DFT results

Q: What does r²SCAN give for BeSiSb2 [Pmm2]?
A: The energy relative to the I-42d ordering is 7.386 meV atom⁻¹.